Computed values

According to r²SCAN, SrCa10Ag3 in No. 225 has a principal component of the electric field gradient at the strontium site of 0.00 ×10²¹ V/m², a principal component of the electric field gradient at the silver site of 1.03 ×10²¹ V/m² and a η_Q(Ag) of 0.00.

According to r2SCAN+rVV10, BaAuScSe3 in No. 63 has a formation energy relative to the convex hull of 65 meV/atom, an atomisation energy per atom of 4.66 eV/atom, a crystallographic density D_x of 6.83 g/cm3 and a ΔH_f (incl. SOC) of -1.597 eV/atom.

At the r²SCAN level, LaNiRhSnP in P4/nmm shows a N_3p(E_F) of P in states/(eV·P atom) of 0.39.

According to r2SCAN+rVV10, K2Ag2MgBr6 in No. 12 has a formation energy from the elements of -1.27 eV/atom.

At the r²SCAN level, Rb2Na5O2Cl3 in No. 139 shows a formation energy from the elements of -1.73 eV/atom.

According to r²SCAN, Cu2AuGe in Pnma has a density of states at the Fermi level with spin-orbit coupling of 0.27 per eV per atom.

At the r²SCAN level, YNiCu2 in No. 63 shows a B_0 of 109 GPa.

According to r2SCAN+rVV10, Rb2U2NpS6 in No. 12 has a computed electronic band gap of 0.00 eV.

According to r²SCAN, Sr2Ir3ZnGe4 in P-4m2 has a volume of 19.1 A^3/atom.

At the HSE06 level, TlZr2TaO8 in No. 65 shows a computed minimum direct band gap of 3.23 eV, a computed electronic band gap E_g with SOC included of 3.25 eV and a computed lowest direct bandgap including spin-orbit interaction of 3.25 eV.

According to r²SCAN, YSc2N in No. 166 has a Bader partial charge averaged over Y sites of -0.38 e, a Bader partial charge averaged over Sc sites of 1.27 e and a Bader partial charge averaged over N sites of -2.08 e.

According to r2SCAN+rVV10, PtAgBi2 in No. 164 has an elastic modulus c11 of 118 GPa, an elastic modulus c12 of 81.5 GPa, an elastic modulus c13 of 61.1 GPa, an elastic modulus c33 of 129 GPa, an elastic modulus c44 of 28.3 GPa and an elastic modulus c14 of 6.7 GPa.

According to r²SCAN, Y5ScCu6 in No. 71 has a Bader partial charge averaged over Y sites of 1.50 e, a Bader partial charge averaged over Sc sites of 1.49 e and a Bader partial charge averaged over Cu sites of -1.50 e.

At the HSE06 level, Ag3BeF5 in No. 140 shows a computed minimum direct band gap of 2.72 eV, a computed electronic band gap E_g with SOC included of 2.57 eV and a computed lowest direct bandgap including spin-orbit interaction of 2.57 eV.

At the r2SCAN+rVV10 level, Ba2RuIrSi2 in No. 115 shows a modulus of hydrostatic compression of 22.6 GPa.

According to r2SCAN+U, MgMn3O(PO4)3 in P21/m has a formation energy relative to the convex hull of 20 meV/atom and a crystallographic density D_x of 3.66 g/cm3.